crystal, space group, case, experimental value, functional, remark, result
InGaP2, P3m1, -, "Ga0.5In0.5P (alloy, F-43m): electron mobility = 3000 cm²/(V s) (2e+15 carriers per cm³, 300 K, undoped, n-type), hole mobility = 40 cm²/(V s) (1e+18 carriers per cm³, 300 K, p-type, Zn-doped)", PBEsol on HSE06 bands with spin–orbit coupling, -, orientation-averaged electron mobility at 300 K 2278 cm² V⁻¹ s⁻¹; μe in the basal plane at 300 K 2504 cm² V⁻¹ s⁻¹; c-axis component of the electron mobility tensor at 300 K 1826 cm² V⁻¹ s⁻¹; electron mobility μe in the loading direction at T = 300 K 2504 cm² V⁻¹ s⁻¹; average μe perpendicular to the stress direction at T = 300 K 2165 cm² V⁻¹ s⁻¹; hole mobility μh at 300 K (averaged over directions) 176.0 cm² V⁻¹ s⁻¹
PCl3, P-1, -, -, rVV10, without LO-TO splitting, highest-frequency Γ mode without LO–TO splitting 469 1/cm
Ba2LaNbO6, R-3, +1.6% isotropic strain within the (0001) plane, -, DFT-PBEsol, without LO-TO splitting, highest-frequency Γ mode without LO–TO splitting 734 1/cm
delafossite YCuO2, R-3m, -, YCuO2 (phase not stated): optical gap = 3.5 eV, GW (G0W0 from r2SCAN), -, calculated band gap 3.62 eV
Ca3STe2, P-3m1, -, -, DFT-HSE06, -, calculated band gap 2.23 eV
Co5PtNi2, I4/mmm, -, -, PET-OMat-S (machine-learned potential), -, "Voigt–Reuss–Hill shear modulus 99.42 GPa; Young's modulus (Voigt–Reuss–Hill average) 254.4 GPa; highest Γ-point phonon frequency of the simulation cell 278.1 1/cm; E_mix (ref. Co3Ni and Pt3Ni, both Pm-3m) -9.518 meV per atom; νH 0.279; speed of sound (longitudinal, polycrystalline) 5.460 km s⁻¹"
MgMnPt2, Pmmm, +2.25% uniaxial strain along [110], -, PET-OMat-S (machine-learned potential), -, average volume per atom 15.5 Å³/atom
SrCaLa2Pt8, C2/m, -, -, DFT-r2SCAN, -, "DOS within ~0.4 eV of EF 0.615 states/eV per atom; highest Γ-point phonon frequency of the simulation cell 198.3 1/cm; E_mix (ref. CaLaPt4 and SrLaPt4, both Immm) 2.796 meV per atom"
Sn2InN, R-3m, -, -, DFT-HSE06, -, DOS within ~0.2 eV of EF 0.302 states/eV per atom; average vF 11.09 10⁵ m/s
Heusler TiPd2Sn, Fm-3m, -, -, r2SCAN-L, -, calculated band gap 0.00 eV
Ga3BP4, Amm2, -, -, SG4, -, bulk modulus 98 GPa
Ba2Bi2O5, P21/c, -, -, DFT (LDA), -, E_f -2.26 eV atom⁻¹
RbNaZnO2, C2/c, -, -, DFT-PBEsol, -, isotropic aggregate VS 1.845 km s⁻¹; θD from the mean sound velocity 248.2 K
W4Cu, I4/mmm, -, -, DFT-HSE06, -, DOS within ~0.2 eV of EF 0.612 states/eV per atom
RuZnGaAl, F-43m, -, -, optB88-vdW, -, average volume per atom 14.4 Å³/atom
LiVTe2, P63/mmc, -, -, LAK, -, E_f -0.46 eV atom⁻¹
NbV3Fe4Sb4, P-43m, -, -, DFT-PBEsol, -, orientation-averaged phonon thermal conductivity at 300 K 17.36 W/m-K; average κL at 300 K (isotopically pure) 17.47 W/m-K
UNBr, P4/nmm, -, -, MGGAC, -, magnetic moment per atom 0.67 Bohr magnetons per atom
NbRu3, I4/mmm, -, -, r2SCAN+SOC, -, average volume per atom 14.6 Å³/atom
V5Mo, P-3m1, +1.2% isotropic strain within the (0001) plane, -, DFT-HSE06, -, DOS within ~0.2 eV of EF 0.941 states/eV per atom; mean in-plane stress (negative in compression) 3.135 GPa
Pt2AgCu5, I4/mmm, -, -, PET-OMAD-S (machine-learned potential), -, average volume per atom 13.0 Å³/atom
WPt3, I4/mmm, -, -, DFT-r2SCAN, -, average volume per atom 15.2 Å³/atom
WTaAl2, Cmmm, -, -, PET-OMAD-S (machine-learned potential), -, E_f -0.05 eV atom⁻¹
Sn2GePb7, R3m, -, -, MACE-MPA-0 (machine-learned potential), -, E_f 0.25 eV atom⁻¹